With HISS, we obtain for the (1 0 0) CoCu₂Al₄ surface (space group C2/m, monoclinic) (12.5 Å slab) (remark: doubtful: it includes the strain energy of another functional's geometry) a surface energy σ of 1.10 J m⁻².

With DFT-PBEsol, we obtain for neutral iron on the calcium site (FeCa) in CaFeTaO₅ (space group C2/c, monoclinic) (periodic cell with 32 atoms) a mean radial shift ⟨Δr⟩ of the defect's first neighbours (negative if inward) of -0.057 Å and a largest displacement of a host atom of 0.876 Å.

With SevenNet-0 (machine-learned potential), we obtain for VCo₂Sn₃ (space group Cmmm, orthorhombic) an atomic volume of 18.2 A^3/atom.

Calculations on Nb2W4PtAl (space group Pm) with vdW-DF yield a theoretical electronic band gap of 0.00 eV.

Calculations on neutral tantalum on the cobalt site (TaCo) in TaRuCoZn (space group F4̄3m, cubic) (32-site supercell, all Δμ = 0 relative to the elemental phases) with MACE-MPA-0 (machine-learned potential) yield a formation energy E_f of 1.83 eV.

Calculations on neutral interstitial rhodium (Rhᵢ) in YRh₂As₂ (space group P4/nmm, tetragonal) (periodic cell with 30 atoms) with HSEsol yield a density of states N(E) averaged over approximately EF ± 0.4 eV of 0.400 states/eV per atom.

Calculations on a phosphorus atom occupying a tellurium lattice site (PTe) (site 1 of 3) in La₂SbTe₃ (space group P4/nmm, tetragonal) (with 16.7% phosphorus) with DFT-r2SCAN (remark: doubtful: the cell's symmetry or starting geometry may have kept it from a lower structure) yield a mean dopant-site bond length (CN = 8) of 3.208 Å.

Calculations on neutral aluminum on the antimony site (AlSb) in In₃AlP₃Sb (space group Pm, monoclinic) (32-site supercell, all Δμ = 0 relative to the elemental phases) with MACE-MPA-0 (machine-learned potential) yield a formation energy E_f of 1.12 eV.

Calculations on the (112̄0) CoPtNi₃ surface (space group R3m, rhombohedral) (3.9 Å slab) with DFT-HSE06 yield a net magnetic moment μ of 1.09 Bohr magnetons per atom.

With DFT-PBEsol, we obtain for a neutral titanium vacancy (VTi) (site 1 of 2) in Ti₄InGeC₂ (space group P6̄m2, hexagonal) (periodic cell with 32 atoms) (remark: doubtful: the average over energy may be far from the value at the Fermi level itself, and can even change the other way) a density of states N(E) averaged over approximately EF ± 0.4 eV of 0.408 states/eV per atom.

Calculations on a neutral Au vacancy (site 2 of 2) in MnPd12Au3 (space group P4/mmm) (32-atom cell) with r2SCAN+rVV10 (remark: doubtful) yield a total magnetic moment per cell of 12.94 μ_B.

Calculations on a neutral Y vacancy in Mg3Y3PtGa2 (space group P31m) (27-atom cell) with HISS yield a density of states N(E) averaged over approximately EF ± 0.4 eV of 0.596 states/eV per atom.

With DFT-PBEsol, we obtain for an iridium atom occupying a palladium lattice site (IrPd) in B2 MnPd (space group Pm3̄m, cubic) (substituted fraction x = 1/16) a density of states N(E) averaged over approximately EF ± 0.4 eV of 0.600 states/eV per atom, a total magnetic moment per cell of 0.000 μ_B and a largest local spin magnetic moment μ_spin of 3.837 μ_B.

With PET-OMAD-S (machine-learned potential), we obtain for a neutral antimony vacancy (VSb) (4-fold site) in Sr₂Rh₄PdSb₃ (space group P4̄m2, tetragonal) (30-site supercell, all Δμ = 0 relative to the elemental phases) a formation energy E_f of 3.18 eV.

With DFT (LDA), we obtain for the (1 1 0) PdCrO₄ surface (space group I4₁md, tetragonal) (4.5 Å slab) a largest local spin magnetic moment μ_spin of 0.000 μ_B.

With DFT-PBEsol, we obtain for Zr substituting for La in LaPd (space group Pnma) (12.5% Zr) a density of states N(E) averaged over approximately EF ± 0.4 eV of 0.766 states/eV per atom.

Calculations on the (1 1 0) TiRu₂Ni₃Al₄ surface (space group P4mm, tetragonal) (8.4 Å slab) with DFT-r2SCAN yield a surface energy σ of 2.01 J m⁻².

Calculations on a hydrogen atom occupying an oxygen lattice site (HO) (2-fold site) in InSeO₃F (space group P2₁/m, monoclinic) (substituted fraction x = 1/12) with DFT-r2SCAN yield a total magnetic moment per cell of 1 μ_B and a largest local spin magnetic moment μ_spin of 0.195 μ_B.

Calculations on a neutral La vacancy in La2Au3AgAl4 (space group P-4m2) (30-atom cell, from the pure elements) with SOGGA (remark: doubtful: it includes the strain energy of another functional's geometry) yield a formation energy E_f of 4.40 eV.

With HISS, we obtain for Mn substituting for Ti in TiTaAlC (space group P-6m2) (1 in 8) a density of states N(E) averaged over approximately EF ± 0.4 eV of 0.228 states/eV per atom, a DOS spin polarization near EF of 3.08 %, a total magnetic moment per cell of 3.748 μ_B and a largest local spin magnetic moment μ_spin of 3.936 μ_B.

Calculations on CdHgZn2Se4 (space group Pm) with Stillinger-Weber (force field) yield a Hill-averaged shear modulus GH of 26.11 GPa, a Young's modulus E in the Hill approximation of 68.36 GPa, a Γ-point frequency of the computational cell's topmost phonon branch of 317.4 cm^-1, a Poisson's ratio (Hill) of 0.309, a polycrystalline longitudinal sound velocity of 3.884 km/s and an aggregate shear-wave velocity VS of 2.042 km/s.

With DFT-r2SCAN, we obtain for the (0 1 0) zirconia surface (space group C2/m, monoclinic) (11.8 Å slab) an electron affinity χ of 2.42 eV. In the lab, ZrO2 (phase not stated) shows an electron affinity of 2.5 eV.

With DFT-PBEsol, we obtain for the (10-10) surface of NiRhF6 (space group R-3) (5.7 Å film) a surface energy σ of 0.53 J m⁻².

Calculations on CaTi₂N₃ (space group Immm, orthorhombic) with DFT-r2SCAN yield an enthalpy of formation of -1.75 eV/atom.

With DFT (LDA), we obtain for a neutral oxygen vacancy (VO) (3-fold site) in LiAlSi₂O₆ (space group C222, orthorhombic) (40-site supercell, all Δμ = 0 relative to the elemental phases) (remark: doubtful: it includes the strain energy of another functional's geometry) a formation energy E_f of 6.20 eV.

Calculations on the (0 0 1) zirconium disulfide surface (space group Fd3̄m, cubic) (10.3 Å slab) with r2SCAN+SOC (remark: doubtful: it includes the strain energy of another functional's geometry) yield a surface energy σ of 0.55 J m⁻².

Calculations on VIr2Zn (space group P4/mmm) with DFT-PBEsol yield an enthalpy of formation of -0.40 eV/atom.

With DFT-r2SCAN, we obtain for CdSnSb2 (space group I-42d) a c44 of 26.91 GPa, a Poisson's ratio (Hill) of 0.296, a polycrystalline longitudinal sound velocity of 3.516 km/s, an aggregate shear-wave velocity VS of 1.891 km/s and a Debye temperature from elastic wave velocities of 192.2 K.

With r2SCAN+rVV10, we obtain for Na₂ThP₂ (space group P3̄m1, trigonal) a theoretical largest energy gap near the Fermi level of 1.699 eV and a theoretical energy gap between occupied and unoccupied states of 1.699 eV.

With PET-MAD-S 1.6 (machine-learned potential), we obtain for rock-salt indium arsenide an enthalpy of formation of -0.14 eV/atom. Measurements on InAs (F-43m) find a formation enthalpy of -58.6 kJ/mol (298 K).

With r2SCAN+rVV10, we obtain for a neutral vanadium vacancy (Vac_V) (site 3 of 7) in V₁₃Mo₃ (space group Amm2, orthorhombic) (periodic cell with 32 atoms) a density of states N(E) averaged over approximately EF ± 0.4 eV of 1.245 states/eV per atom.

With DFT-r2SCAN, we obtain for Hf₂ZrIrN (space group Cmcm, orthorhombic) an atomic volume of 16.5 A^3/atom.